Calculated properties

crystal & symmetry & system & method & remark & result \\
\hline
BSe & R-3m & +0.8% biaxial strain in the (0001) plane & rev-vdW-DF2 & without LO-TO splitting & maximum zone-center phonon frequency (no LO-TO splitting) 1027 1/cm \\
tungsten trifluoride & C2/m & +2.4% biaxial strain in the (001) plane & r²SCAN+rVV10 & without LO-TO splitting & maximum zone-center phonon frequency (no LO-TO splitting) 590 1/cm \\
Mg$_2$Na$_2$PSb & P4mm & - & BLYP & - & frequency of the lowest Γ-point optical mode (negative values denote imaginary frequencies) 44.23 1/cm \\
tungsten triselenide & Im$\bar{3}$ & -1% biaxial strain in the (001) plane & r²SCAN & - & ρ$_{calc}$ 7.924 g/cc; mean distance to the closest neighbouring atom 2.473 Å; minimum distance from W to its nearest neighbors 2.470 Å; longest W bond length in the first coordination shell 2.483 Å; ε$_{zz}$ (z normal to the (001) plane) 0.487 % \\